First-principles data

DFT-r2SCAN gives ScTi2Zn3 (P4/mmm) a net magnetization of 0.0 Bohr magnetons per atom.
DFT-r2SCAN predicts that Y2Ir4CuP3 (P-4m2) has a ⟨q_Bader⟩(Y) of 1.82 e, a ⟨q_Bader⟩(Ir) of -0.77 e, a ⟨q_Bader⟩(Cu) of 0.12 e and a ⟨q_Bader⟩(P) of -0.23 e.
r2SCAN+U gives Cr2FeO8Tl (C2/m) an electron effective mass of 3.10 mₑ.
DFT-r2SCAN predicts that AlAu2 (Pnnm) has an occupation n_5d per Au atom of 9.6, an occupied Au 5d band center relative to the Fermi level of -5.31 eV, an occupation n_3p per Al atom of 2.4 and an occupied Al 3p band center relative to the Fermi level of -4.77 eV.
r2SCAN+U+rVV10 predicts that monoclinic chromium trichloride has a mean local plus induced spin moment per Cr atom of 3 μB.
DFT-r2SCAN gives Cr3Na3Se8U (R-3m) an electron effective mass of 1.00 mₑ.
r2SCAN+rVV10 gives Br2KLi (Cmcm) an electron effective mass of 0.39 mₑ.
r2SCAN+rVV10 shifted to the HSE06 gap predicts that C12H30Cl3CoN6 (R-3) has a direct absorption onset at α = 1 μm⁻¹ of 3.86 eV, a calculated absorption onset relative to the band gap of 0.03 eV, a direct absorption onset at α = 10 μm⁻¹ of 4.98 eV, a coefficient of direct absorption for 589 nm light of 0.00 per μm and a maximum theoretical PV efficiency for a 0.5-micrometer-thick absorber (direct absorption only) of 0.1 %.